When an O atom (bonded to 2 In and 1 Ga at 1.82 to 2.15 Å) in amorphous In-Ga oxide (In:Ga = 3:1) (defect-free, quenched sample 7) is calculated with r2SCAN with semicore states (remark: such values missed their lab check; a learned potential made the glass; the sign means little, as η is near 1), the C_Q (e²qQ/h) of ¹⁷O is -3.46 MHz.
When dissociation of adsorbed Mo(C₆H₆)₂ into adsorbed Mo(C₆H₆) and C₆H₆ on the Si-terminated (112) surface of tetragonal MoSi₂ carrying 3.6 N(CH₃)₂ per nm² (lateral cell area: 1.65 nm²) is calculated with harmonic transition-state theory on r2SCAN+rVV10//rev-vdW-DF2 (remark: the same calculation in rev-vdW-DF2 missed its lab check on clean surfaces' barriers; the barrier may be too high, as the path starts above the reactants' lowest state; only an estimate, as no saddle converged; may be too fast, as any rise to the separated fragments isn't counted), the 200 °C forward rate constant, log10(k/s⁻¹) is -9.8, the 300 °C forward rate constant, log10(k/s⁻¹) is -5.9, the 400 °C forward rate constant, log10(k/s⁻¹) is -3.1 and the log10 of the probability of reaction per impinging gas molecule at 300 °C, provided the layer does not block it is -15.5.
We ran rev-vdW-DF2//r2SCAN+rVV10 on the etch step (*O)3Si(NH2) + HF(g) + HF(g) → (*O)2SiF(NH2) + *OH + HF(g) (HF breaking the Si-O back bond, with a second HF as the proton's relay) on α-cristobalite SiO2(101) with 4.9 NH2 per nm² (1.63 nm² cell) (remark: not checked against measurements; the surface is metastable, as it has a lower form) and found that its energy of co-adsorption of both molecules prior to reaction (exothermic negative) is -1.39 eV, its ΔE (separated reactants → separated products) is 0.50 eV, its ΔE_rxn (separated reactants → separated products, best site found) is -0.47 eV and its energy change on forming the adsorbed products from the separated reactants is -0.09 eV.
We ran LAK on r2SCAN geometries on a Ga atom (bonded to 4 O; to 5 O without the defect; 2.08 Å from the defect) at an O vacancy with one H 5.5 Å away (charge +1; as H on metal; the missing O was bonded to 1 In and 2 Ga; the metals nearest to the vacant site are Ga at 1.8 Å, Ga at 2.1 Å, In at 2.3 Å, Ga at 2.8 Å and Ga at 3.3 Å) in amorphous phase of In-Ga-Zn-O with 2:3:1 cation stoichiometry (remark: such values missed their lab check; a learned potential made the glass) and found that its C_Q(⁷¹Ga) is -18.3 MHz.
We ran PBEsol + non-self-consistent spin-orbit coupling on rescaled r2SCAN geometries on a freestanding (112) thin film (t = 1.13 nm) of niobium arsenide (NbAs) (space group #109) (10 atomic planes, asymmetric terminations, Nb-terminated upper surface with an ordered array of 3.2 H adatoms per nm², 300 K, current parallel to [1-10]) (remark: not checked against measurements; functionals differ widely on its moments) and found that its G_ball/W is 2.85 G₀/nm, its conductance per unit cross-section in the ballistic limit is 0.197 ×10¹⁵ S/m², its ballistic G/A as a fraction of the bulk value is 3.77 and its fraction of bulk conductivity at the same constant scattering time is 1.45.
We ran HSE06-D3(BJ)//r2SCAN+rVV10 on the etch step (*C)CH3 → *CH + CH2(g) (CH2 leaving; once the site has reacted with 2 H2) on mono-H-terminated diamond(100)-(2×1) with one H per dimer atom (1.01 nm² slab model) (remark: r2SCAN+rVV10 missed its lab check on desorption; may include the relief of strain in an etched pit) and found that its reaction energy to separated products is 2.53 eV.
We ran r2SCAN ΔSCF on r2SCAN+rVV10 geometries on a surface Ta atom (bonded to H and 10 Ta; level with the adsorbate-free surface's top heavy atom; one of 3 alike) beside reacted GeH4 (split into GeH (on Ta) and 3 × H (on Ta)) on adsorbate-free Ta (110) facet (adsorbed at a surface density of 0.81 × 10¹⁴ per cm²) (remark: its lab check passed, but had no case like this; other products may be lower) and found that its Ta 4f7/2 binding energy (referenced to the Fermi level, calibrated to one measured line) is 21.87 eV, its Ta 4f7/2 binding energy shift relative to the substrate peak is 0.31 eV, its ΔBE_initial(Ta 4f7/2) vs. substrate peak is 0.40 eV and its final-state (screening) contribution to the Ta 4f7/2 binding energy shift from the substrate line is -0.09 eV.
We ran DFT (PBEsol) on a free-standing 0.87 nm diameter [110] nanowire of Co (space group Fm-3m) (14 atoms per repeat, 300 K, current along the wire, by projection on atomic spheres) (remark: a lower magnetic state may have been missed) and found that its relative contribution of under-coordinated atoms to the ballistic conductance is 74.0 %.
When Hf-site Sr in zircon-type hafnium silicate (atoms exchanged with reservoirs of the pure elements) is calculated with rev-vdW-DF2 with HSE06 band edges (remark: not checked against measurements), the ΔHf (EF = E_VBM + Eg/2) is 4.10 eV and the q minimizing the formation energy E_f(q) at EF = Eg/2 above the VBM is -2 e.
We ran DD-r2SCAN on a pair made of Hf-site Sc and Hf-site Sc in hafnium oxide (HfO₂) (space group #29) (ground-state configuration in each charge state) (remark: the pair may not be bound; not checked against measurements) and found that its lowest principal elastic dipole moment at charge -2 and EF = Ev (positive sign: defect expands the lattice) is -0.7 eV, its elastic dipole P_mid (intermediate eigenvalue, positive for outward expansion of the crystal), charge -2, EF = VBM is 5.5 eV and its highest principal component of the elastic dipole tensor, P_max (charge state -2, Fermi level at the valence band maximum, positive for expansion of the host) is 6.5 eV.
When the recoil ejection of Pt from the surface of uncovered Pt(100) substrate (topmost Pt, 8-fold coordinated to Pt atoms of the surface, recoiling along the outward normal with an initial 7.418 eV, lateral cell area 1.23 nm², 0 K, single MD trajectory) is calculated with r2SCAN molecular dynamics, the PE gain (t = 214.26 fs) is 6.38 eV and the PE gain (t = 286.26 fs) is 6.26 eV.
When a Ga atom (bonded to 5 O; to 4 O without the defect; 2.78 Å from the defect) at interstitial H (charge +1; as a hydroxyl; nearest metals Zn at 2.2 Å, Zn at 2.5 Å, Ga at 2.7 Å, Zn at 2.7 Å and Ga at 2.8 Å) in Ga-Zn-O in the amorphous phase (Ga:Zn at. ratio 1:1) is calculated with LAK on r2SCAN geometries (remark: such values missed their lab check; a learned potential made the glass; includes a lasting rearrangement of the glass), the C_Q(⁷¹Ga) is 11.1 MHz.
We ran HSE06 hybrid DFT on interstitial B near the interface of amorphous Al2O3 on amorphous InGaZn4O7 (1.2 Å into the amorphous InGaZn4O7 from interface 1, bonded to 3 O at charge +3, bonded to 3 O at charge +1) (remark: one site in one model; one charge is only metastable; not converged with the cell's size; its depth differs with its charge; this method missed its lab check) and found that its +3/+2 trap level above the valence band edge of amorphous InGaZn₄O₇ is 4.90 eV, its E_CBM(a-InGaZn₄O₇) − ε(+3/+2) is -2.43 eV, its +3/+2 trap level above the valence band edge of amorphous Al₂O₃ is 4.72 eV and its E_CBM(a-Al₂O₃) − ε(+3/+2) is 0.72 eV.
When wurtzite AlN with Ga on 8.33% of the cation sites and Y on 8.33% of the cation sites (stress-free, one quasi-random Al40Ga4Y4N48 cell, uniform polarization reversal through the layered hexagonal structure) is calculated with DFT-LDA (remark: not checked against measurements), the barrier height for polarization switching is 209.3 meV per formula unit and the reaction energy of polarization switching, E_final − E_initial, without dopant rearrangement is 2.7 meV per formula unit.
We ran r2SCAN + harmonic transition-state theory on C hopping between interstitial positions in rhenium (Re) (space group #194) (in the (001) plane, along the fastest direction, CH₄ and H₂ at 1 bar each, hypothetical dilute solid solution with no compound phases) (remark: this method missed its lab check on diffusivities) and found that its base-10 logarithm of the permeability in atoms per meter per second at 100 °C is -20.0 and its base-10 logarithm of the permeability in atoms per meter per second at 400 °C is 1.4.
When an O vacancy near the interface of SiO₂ on the (0001) and (000-1) faces of 4H-SiC (5.2 Å into the amorphous SiO2 from interface 1, the Si face, (0001), of 4H-SiC against SiO2, total charge 0, reaction: Si-Si + a free H atom → Si• + H-Si, or a bridge of H) is calculated with LC-ωPBE (remark: one path at one site in one model; more than one step, with one saddle converged; not checked against measurements), the ETS relative to the isolated neutral site and a free H atom is 0.15 eV.
We ran PBEsol on r2SCAN geometries on an extra Zr atom in hydrogenated amorphous silicon nitride (SiN:H) with 20% H (mean over cells' lowest sites) (remark: not checked against measurements; the glass is a bond-switching model) and found that its E(+4/+2) - E_VBM is 0.08 eV.
We ran HSE06 on r2SCAN geometries on cadmium sulfide (CdS) (space group #186) (wurtzite, (0001)[2-1-10] shear, all other stress components relaxed) (remark: on a coarse k-mesh that may miss the band edges) and found that its band-gap energy at the highest point of the r2SCAN stress–strain curve is 1.75 eV.
We ran ωB97M-V/SMD//B3LYP-D4 on the splitting of the Ge–N bond of GeF₃-NHGe(OH)₃ (a molecular model of the oxidised surface of germanium nitride) on reaction with H₃PO₄ in water (associative pathway, 3 additional explicit waters, etchant concentration 1 mol/L) (remark: this method missed its lab check) and found that its ΔEel(TS4, H transfer) vs. separated reactants is -154.8 kJ/mol, its ΔEel for separated reactants → Int4 (adduct) is -160.7 kJ/mol, its relative electronic energy of the Ge–N bond-breaking transition state TS5 (separated reactants as zero) is -95.9 kJ/mol and its electronic energy of the exit-channel complex relative to the separated-reactant asymptote is -137.1 kJ/mol.
When the gas-phase protolysis Rh(CH2CHCHCH2)Cp + CH3C(O)OH → Rh(CH2CHCHCH2)(CH3C(O)O) + CpH is calculated with ωB97M-V//ωB97X-D3(BJ) (remark: this method missed its lab check on activation energies), the Δ‡H at 298 K (singlet PES, referenced to separated reactants) is 117.6 kJ/mol.
We ran detailed balance with unit sticking on r2SCAN+rVV10//rev-vdW-DF2 on SiF₃CH₃ on Co/Si-terminated CoSi₂(110) (remark: the same calculation in rev-vdW-DF2 missed its lab check on binding energies) and found that its common logarithm of the desorption rate coefficient k_des in s⁻¹ at 200 °C is 12.0, its common logarithm of the desorption rate coefficient k_des in s⁻¹ at 300 °C is 12.5 and its common logarithm of the desorption rate coefficient k_des in s⁻¹ at 400 °C is 12.8.
When antipolar o-ZrO₂ (Pbca) with 6.25% Ga cation substitution compensated by 1.56% vacancies on the O sublattice (Zr₃₀Ga₂O₆₃ SQS supercell, one configuration, matched to the polar phase's (111) plane at -3% biaxial strain, own lowest-energy orientation) is calculated with r2SCAN+rVV10, the mean Bader net atomic charge on gallium is 2.00 e, the mean Bader net atomic charge on zirconium is 2.68 e and the mean Bader net atomic charge on oxygen is -1.34 e.
We ran ωB97M-V//ωB97X-D3(BJ) on the gas-phase dissociative electron attachment e⁻ + TiCl3(dmp) → TiCl3⁻ + dmp (dmp: 3-dimethylaminopropyl) (remark: not checked against measurements) and found that its 0 K thermochemical threshold energy is 0.47 eV.
When an In atom (bonded to 6 O; to 5 O without the defect; 3.96 Å from the defect) at an O vacancy holding one H (charge +1; as H on metal; the missing O was bonded to 2 In and 2 Zn; nearest metals Zn at 2.2 Å, Zn at 2.3 Å, In at 2.3 Å, In at 2.6 Å and In at 3.0 Å) in amorphous In-Zn oxide (In:Zn = 2:1) is calculated with LAK on r2SCAN geometries (remark: such values missed their lab check, which had only other elements; a learned potential made the glass), the ¹¹⁵In nuclear quadrupole coupling constant (C_Q) is 206 MHz.
When an O atom (neighbours Zn at 1.90 Å (which has 4 O), Zn at 1.94 Å (4 O), Zn at 1.98 Å (4 O), Zn at 1.98 Å (4 O)) in In-Zn-O in the amorphous phase (In:Zn at. ratio 1:2) (sample 5, generated by quenching, no defect introduced, smeared by 1 eV, energy axis anchored to the peak position measured for ZnO) is calculated with r2SCAN with a full core hole (remark: not checked against measurements; a learned potential made the glass), the height of the only peak in the O K-edge absorption cross-section is 1.30 Mb.
When an isolated Sr atom dissolved in sp²-bonded a-BN (cell average, taking the minimum-energy configuration from each cell) is calculated with DD-PBE0 on r2SCAN geometries (remark: not checked against measurements; the glass is a bond-switching model; a charge between them is left out, as it didn't stay on the guest), the E(+2/0) - E_VBM is 2.53 eV.
We ran ωB97M-V//r2SCAN+rVV10 on the etch reaction ScF3(s) + CH3CN(g) → ScF3(CH3CN)(g) of solid ScF₃ (space group Pm-3m) (remark: only r2SCAN+rVV10 has a lab check's verdict) and found that its overall reaction energy, normalized per atom removed is 2.52 eV.
When Si-site Au in 3C-silicon carbide (3C polytype, charge -1, spin 1, about C3v symmetry, nucleus: Au with 4 C at 2.11 to 2.14 Å, part of the defect and with the most spin) is calculated with PBEsol on HSE06 geometries (remark: transition-metal guests' couplings missed their lab check; the ground state is unsure; the orbital term is left out, and may be large), the A_iso(¹⁹⁷Au) is -28.9 MHz and the dipolar part T of the ¹⁹⁷Au hyperfine coupling (A∥ = a_iso + 2T) is -8.88 MHz.
We ran r2SCAN meta-GGA on an H atom (of a hydroxyl; nearest O at 0.975 and 1.91 Å; its O has Ga at 2.12 Å (which has 5 O), In at 2.15 Å (5 O), In at 2.27 Å (6 O)) at interstitial H (charge -1; as a hydroxyl; nearest metals In at 2.4 Å, Ga at 2.5 Å, In at 2.8 Å, In at 2.8 Å and In at 3.2 Å) in amorphous phase of In-Ga-Zn-O with 2:1:1 cation stoichiometry (remark: such values missed their lab check, which had only other elements; a learned potential made the glass; it may ionize in a larger cell; metals trap two of the electrons, and in HSE06 such forms are almost never as stable as charge +1; includes a lasting rearrangement of the glass) and found that its C_Q(²H) is 0.265 MHz and its quadrupolar asymmetry parameter ηQ is 0.03.
When the reaction Al-N + H2S → Al-SH + H-N of one molecule with one Al-N bond in a-AlN (one representative scissile bond (1.97 Å), attacked Al centre bound to 4 N, leaving-group N bound to 4 Al at 89°, 107° and 112° to the scissile bond) is calculated with r2SCAN on r2SCAN+rVV10 geometries (remark: the same calculation in r2SCAN+rVV10 missed its lab check on reaction energies; a learned potential made the glass; other bonds change too; the search is unsure in glasses with a metal; the molecule falls apart with no barrier), the net reaction energy E_rxn (reference: molecule in vacuum and empty glass matrix, negative values favorable) is 4.85 eV.
We ran r2SCAN+rVV10 with HSE06 band edges on Ge-site Pt in cristobalite-like germanium diselenide (space group #122) (remark: a lower state may be missing) and found that its ZPL position for electron capture by a center of charge 0 is 1.32 eV, its relaxation energy E_rel (electron capture, initial charge 0) is 0.20 eV, its ⟨ħω⟩ (e⁻ capture, initial q = 0) is 23 meV, its lower limit on the Huang–Rhys factor for electron capture by a center of charge 0 is 8.7, its classical NMP barrier (e⁻ capture, initial charge state 0) is 1.60 eV and its FWHM at 300 K of the luminescence from electron capture by a centre of charge 0 is 0.25 eV.
When aluminum diffusion along the (10-12)[1-210] symmetric tilt grain boundary in hexagonal close-packed ruthenium is calculated with r2SCAN meta-GGA (remark: this method missed its lab check), the Al–V pair migration energy along [1-210] (Ru sites) is 2.21 eV, the Al–V pair migration energy along [10-1-1] (Ru sites) is 2.62 eV and the Al interstitial/interstitialcy migration energy, [1-210] direction is 0.59 eV.